Simulation summary

When tetragonal Al2 As1 Ga1 P2 (#119) (+4.5% biaxial strain in the (001) plane, other dimensions held) is calculated with DFT (r2SCAN), the strain-induced change in total energy is 46.52 meV per atom and the avg. in-plane stress (+ = tension) is 7.181 GPa.

When monoclinic Lu1 O4 Ta1 (#13) (+0.8% uniaxial strain along [010]) is calculated with DFT (PBEsol), the strain-induced change in total energy is 0.264 meV per atom and the σ<sub>uniaxial</sub> (tensile > 0) is 0.876 GPa.

We ran r²SCAN+D3(BJ) on monoclinic In2 Se1 Te1 (#8) (+1% uniaxial strain along [010]) and found that its strain-induced change in total energy is 0.407 meV per atom and its σ<sub>uniaxial</sub> (tensile > 0) is 0.437 GPa.

We ran DFT (PBEsol) on rhombohedral Al4C3 (R-3m) (+2% uniaxial strain along [11-20]) and found that its strain-induced change in total energy is 3.765 meV per atom and its σ<sub>uniaxial</sub> (tensile > 0) is 5.330 GPa.

We ran non-SCC DFTB (tight binding) on trigonal C1 Si1 (#156) (-3% uniaxial strain along [11-20]) and found that its strain-induced change in total energy is 14.31 meV per atom and its σ<sub>uniaxial</sub> (tensile > 0) is -14.92 GPa.

When rhombohedral Cd1 Pb2 S5 Sn2 (#166) (+1.5% biaxial strain in the (0001) plane) is calculated with PET-MAD-S 1.6 (machine-learned potential), the strain-induced change in total energy is 2.743 meV per atom and the avg. in-plane stress (+ = tension) is 1.183 GPa.

We ran EAM (force field) on tetragonal Cu4 Ni1 (#87) (-2.4% biaxial strain in the (001) plane) and found that its strain-induced change in total energy is 7.000 meV per atom and its avg. in-plane stress (+ = tension) is -4.249 GPa.

We ran SOGGA on tetragonal B1 In2 P3 (#119) (+3% uniaxial strain along [001]) and found that its strain-induced change in total energy is 6.147 meV per atom and its σ<sub>uniaxial</sub> (tensile > 0) is 3.457 GPa.

We ran DFT (PBEsol) on Pb5S2Se3 (I4/mmm) (+3% biaxial strain in the (001) plane) and found that its strain-induced change in total energy is 20.72 meV per atom and its avg. in-plane stress (+ = tension) is 3.719 GPa.

We ran PET-OMat-S (machine-learned potential) on Sc4HfTiIn6 (I4/mmm) (+2.25% biaxial strain in the (001) plane) and found that its strain-induced change in total energy is 5.435 meV per atom and its avg. in-plane stress (+ = tension) is 1.741 GPa.

We ran r²SCAN+D3(BJ) on hexagonal Ga4 S1 Se3 (#186) (+2.4% biaxial strain in the (0001) plane) and found that its strain-induced change in total energy is 10.51 meV per atom and its avg. in-plane stress (+ = tension) is 2.833 GPa.

We ran DFT (r2SCAN) on Be2Zn3S4Se (I-4m2) (+1.2% shear strain between [100] and [001]) and found that its strain-induced change in total energy is 0.465 meV per atom and its tangential stress is 0.689 GPa.

We ran DFT (PBEsol) on rhombohedral O6 Se1 Te1 (#148) (+2.4% uniaxial strain along [0001], other dimensions held) and found that its strain-induced change in total energy is 5.444 meV per atom and its σ<sub>uniaxial</sub> (tensile > 0) is 6.760 GPa.

When tetragonal Ba4 Hf3 O10 (#139) (+0.75% shear strain between [100] and [001]) is calculated with PET-OMat-S (machine-learned potential), the strain-induced change in total energy is 0.176 meV per atom and the tangential stress is 0.478 GPa.

When monoclinic Cd1 Se3 Te1 Zn3 (#8) (+1.5% uniaxial strain along [001]) is calculated with Stillinger-Weber (force field), the strain-induced change in total energy is 1.488 meV per atom and the σ<sub>uniaxial</sub> (tensile > 0) is 1.245 GPa.

We ran DFT (LDA) on rhombohedral Au3 Rb1 Si1 (#160) (+1% biaxial strain in the (11-20) plane) and found that its strain-induced change in total energy is -2.430 meV per atom and its avg. in-plane stress (+ = tension) is -0.542 GPa.

We ran PET-MAD-S 1.6 (machine-learned potential) on tetragonal Cd4 Hg1 Se1 Te4 (#82) (-2.4% uniaxial strain along [110]) and found that its strain-induced change in total energy is 1.654 meV per atom and its σ<sub>uniaxial</sub> (tensile > 0) is -0.665 GPa.

When Te1 Zn1 (+3% shear strain between [001] and [110]) is calculated with bond-order (force field), the strain-induced change in total energy is 2.025 meV per atom and the tangential stress is 0.785 GPa.

When trigonal Al3 Ga3 P2 Sb4 (#156) (-1.5% uniaxial strain along [11-20]) is calculated with DFT (r2SCAN), the strain-induced change in total energy is 1.589 meV per atom and the σ<sub>uniaxial</sub> (tensile > 0) is -1.420 GPa.

When AlAsO4 (I-4) (+2% biaxial strain in the (001) plane) is calculated with MS-PBEl, the strain-induced change in total energy is 1.084 meV per atom and the avg. in-plane stress (+ = tension) is 0.726 GPa.

We ran DFT (r2SCAN) on rhombohedral Cd5 S1 Se1 Te3 (#160) (-0.8% uniaxial strain along [0001]) and found that its strain-induced change in total energy is 0.349 meV per atom and its σ<sub>uniaxial</sub> (tensile > 0) is -0.440 GPa.

When Ga2Al4N3As3 (Cm) (-0.8% uniaxial strain along [100]) is calculated with PET-MAD-S 1.6 (machine-learned potential), the strain-induced change in total energy is 0.425 meV per atom and the σ<sub>uniaxial</sub> (tensile > 0) is -0.986 GPa.

When orthorhombic In1 S1 (#58) (-4.5% biaxial strain in the (010) plane, other dimensions held) is calculated with DFT (LDA) (remark: doubtful: it relaxed to a cell whose proportions differ from the given one's by over 8%), the strain-induced change in total energy is 27.81 meV per atom and the avg. in-plane stress (+ = tension) is -4.943 GPa.

We ran DFT (LDA) on orthorhombic Ge2 Si1 Sn1 (#25) (-0.8% uniaxial strain along [100]) and found that its strain-induced change in total energy is 0.475 meV per atom and its σ<sub>uniaxial</sub> (tensile > 0) is -0.790 GPa.

When alpha-WP<sub>2</sub> (+3.6% shear strain between [100] and [010]) is calculated with PET-OMAD-S (machine-learned potential), the strain-induced change in total energy is 6.037 meV per atom and the tangential stress is 3.773 GPa.

We ran DFT (PBEsol) on rock-salt InSe (+1.5% biaxial strain in the (001) plane) (remark: doubtful: the k-mesh, or the interpolation on it, may be too coarse) and found that its strain-induced change in total energy is 3.501 meV per atom and its avg. in-plane stress (+ = tension) is 1.184 GPa.

When monoclinic S1 Sb2 Se1 Te1 (#11) (+2% biaxial strain in the (010) plane) is calculated with MACE-MPA-0+D3(BJ) (machine-learned potential), the strain-induced change in total energy is 3.759 meV per atom and the avg. in-plane stress (+ = tension) is 1.011 GPa.

When CuAu-type NbIr (+0.8% biaxial strain in the (110) plane) is calculated with PET-OMAD-S (machine-learned potential), the strain-induced change in total energy is 1.761 meV per atom and the avg. in-plane stress (+ = tension) is 2.135 GPa.

We ran EAM (force field) on hcp Ag (+0.75% shear strain between [11-20] and [0001]) and found that its strain-induced change in total energy is 0.094 meV per atom and its tangential stress is 0.221 GPa.

When trigonal In3 Pd2 (#164) (-0.8% biaxial strain in the (0001) plane) is calculated with PET-OMat-S (machine-learned potential), the strain-induced change in total energy is 1.118 meV per atom and the avg. in-plane stress (+ = tension) is -1.089 GPa.

We ran SevenNet-l3i5+D3(BJ) (machine-learned potential) on Ge2SSe3 (Cm) (-2.4% biaxial strain in the (001) plane) (remark: doubtful: it relaxed to a cell whose proportions differ from the given one's by over 8%) and found that its strain-induced change in total energy is 6.238 meV per atom and its avg. in-plane stress (+ = tension) is -1.609 GPa.

We ran BKS (force field) on α-cristobalite SiO<sub>2</sub> (#92) (+1% uniaxial strain along [001]) and found that its strain-induced change in total energy is 0.182 meV per atom and its σ<sub>uniaxial</sub> (tensile > 0) is 0.463 GPa.